First-principles data

[DFT-r2SCAN] MgGeAs2 [I-42d]: energy of formation = -0.4 eV per atom
[DFT-r2SCAN] CoPd₃Ni₃ [Imm2], (110) surface plane, 10.6 Å thin film: computed band gap = 0.0 eV
[MACE-MPA-0 (machine-learned potential)] WCo₅ [P6̄2m], (101̄0) surface plane, 3.8 Å thin film: surface energy = 2.8 J/m²
[DFT-HSE06] ZrSnS₃Se [C2/m], indium substituting for tin (next to 4 S and 2 Se), sublattice concentration 1/4 (remark: doubtful: it includes the strain energy of another functional's geometry): substitution energy = 0.7 eV